## Y2ScInN4 in P2/c
DFT-r2SCAN results
B_0: 180 GPa